Calculated properties

formula	space group	case	expt.	functional	remark	result
hexagonal GaTe	P6_3/mmc	freestanding sheet, 3-layer	-	PBE+D3(BJ)	-	electron affinity 4.17 eV
A15 Ta3Au	-	-	band gap 0 eV (A15, a metal, no gap)	AM05	-	theoretical band gap 0.00 eV
ordered Ga0.75Al0.25As(11-20) surface	P3m1	8.0 Å thick layer	Ga0.75Al0.25As (alloy, F-43m): band gap 1.81 eV (film, 300 K, direct, reflectivity)	HSE06@PBE	-	theoretical smallest direct gap 2.318 eV
TlBi2	P6/mmm	germanium at the thallium position, 1/12 substitution	-	SCAN	doubtful: it includes the strain energy of another functional's geometry	substitution energy 1.16 eV
ordered In0.6Al0.4As0.8P0.2	P1	-	-	PBEsol+D3(BJ)	-	mean electron effective mass 0.05 electron masses
ScInGa2O6	R3	-	-	rSCAN	doubtful: it includes the strain energy of another functional's geometry	energy of mixing from ScIn3O6 and ScGa3O6 in the R3 structure 9.745 meV/atom
ordered Hf0.75Zr0.25Al3	Amm2	-	-	MACE-MPA-0 (machine-learned potential)	-	volume 17.0 Å³ per atom
HfNbN2	C2/m	-	-	DFT (PBE)	-	theoretical band gap 0.00 eV
Ta3MoSe8	P1	neutral vacancy on the selenium sublattice (site 4 of 8), 24-atom simulation cell, with respect to the elemental phases	-	PBE+D3(BJ)	-	formation energy 2.70 eV
Y2Bi3SbO8Br2	I4mm	-	-	DFT (PBEsol)	-	theoretical band gap 0.96 eV
La2Ni2In	P4/mbm	neutral nickel-on-indium antisite, supercell of 30 atoms	-	DFT (PBEsol)	-	density of states within about 0.4 eV of the Fermi level 0.711 states/eV per atom
Mn2IrCoGe2	P-6m2	-	-	DFT (PBEsol)	-	density of states within about 0.4 eV of the Fermi level 0.721 states/eV per atom; spin polarisation near the Fermi level -8.33 %; largest spin moment on one atom 2.745 μB
Pb3Sn2SeTe4	I4mm	-	-	DFT (PBEsol)	doubtful: the gap is so narrow that the bands may be crossed or inverted	theoretical smallest direct gap 0.078 eV
Ta4CN	P-3m1	neutral carbon-on-nitrogen antisite, supercell of 24 atoms	-	DFT (PBEsol)	-	density of states within about 0.4 eV of the Fermi level 0.332 states/eV per atom
Na4IrO4	I4/m	-	-	DFT (PBE)	doubtful: the cell isn't fully relaxed	volume 13.5 Å³ per atom
vacancy-ordered double perovskite Cs2SnI6	-	-	-	DFT-LDA	-	formation energy -1.57 eV per atom
LiAg7	Fm-3m	gold at the silver position (next to 12 Ag), 1/28 substitution	-	DFT (r2SCAN)	-	density of states within about 0.4 eV of the Fermi level 0.273 states/eV per atom
ordered Mg0.5Hg0.5S	P-4m2	zinc at the mercury position, 1/8 substitution	-	hybrid DFT (HSE06)	-	theoretical widest gap near the Fermi level 2.239 eV; theoretical gap between filled and empty levels 2.239 eV
GaBiO3	R3c	-	-	DFT (PBE)	-	highest zone-centre vibration of the computed cell 623.3 cm⁻¹
MoSi3C4	P3m1	-	-	DFT (PBEsol)	-	lattice constant a 3.088 Å; lattice constant c 10.58 Å; density 4.340 g/cm³; mean distance to the nearest neighbour 1.901 Å; shortest distance between two atoms 1.882 Å
scheelite-type SrMoO4(001) surface	-	9.1 Å thick layer	-	PBE0@PBE	-	theoretical band gap 6.24 eV
Cs3BrI2(100) surface	Cmmm	12.6 Å thick layer	-	PBE0@PBE	-	theoretical smallest direct gap 5.045 eV
Sn2ZnO3	C2/m	(100) surface, 8.9 Å film	-	HSE06@PBE	-	ionization potential 5.49 eV
CdZn2S2Se	Imm2	bromine at the selenium position, 1/5 substitution	-	DFT (PBE)	-	substitution energy 1.00 eV
LaLuO3	P2_1/m	-	-	DFT (r2SCAN)	-	volume 14.5 Å³ per atom
fcc Ca(110) surface	-	5.8 Å thick layer	Ca (Fm-3m): work function 2.8 eV (polycrystal)	DFT (PBE)	-	work function 2.78 eV
CuPt-ordered Ga2AsSb	R3m	(11-20) surface, 8.3 Å film	-	rVV10	-	electron affinity 4.15 eV
ordered In0.5Ga0.5P0.5As0.5(11-20) surface	R3m	12.4 Å thick layer	-	PBEsol+D3(BJ)	-	theoretical smallest direct gap 1.027 eV
wurtzite InSb(10-10) surface	-	11.9 Å thick layer	-	DFT (PBEsol)	-	mean distance to the nearest neighbour 2.798 Å; distance between the film's outermost nuclei 9.943 Å; shortest distance between two atoms 2.751 Å
NbMoSe4	P-6m2	-	-	DFT-LDA	doubtful	density of states within about 0.4 eV of the Fermi level 0.382 states/eV per atom
MgCd2PAs	P3m1	-	-	PET-OMat-S (machine-learned potential)	-	lowest optical phonon at the zone centre (negative if imaginary) 70.02 cm⁻¹
GeSb2SeTe3	R3m	neutral interstitial lithium, 28-atom simulation cell, with respect to the elemental phases	-	DFT (PBE)	doubtful: it includes the strain energy of another functional's geometry	formation energy -0.51 eV